Simulation summary

[r2SCAN] tetragonal Al4RhLa2Ge2 (I4/mmm), (001) surface: surface energy = 0.61 J/m2
[r2SCAN] cubic FeCu3Se4 (P-43m), (111) surface: surface energy = 0.43 J/m2
[r²SCAN+rVV10] tetragonal V5Ge3 (I4/mcm), (100) surface: surface energy = 2.36 J/m2
[r2SCAN] orthorhombic SnCuZr (Pnma), (010) surface: surface energy = 1.53 J/m2
[r2SCAN] orthorhombic ZnCdMg2Se4 (Pmn21), (120) surface: surface energy = 0.41 J/m2
[r2SCAN] orthorhombic Pt5Mn2Ge (Pbam), (041) surface: surface energy = 1.49 J/m2
[r2SCAN] cubic Fe4MnHf (F-43m), (111) surface: surface energy = 2.28 J/m2
[r2SCAN] Ba2ZnTeO6 (Fm-3m), (111) surface (remark: may be polar): surface energy = 1.48 J/m2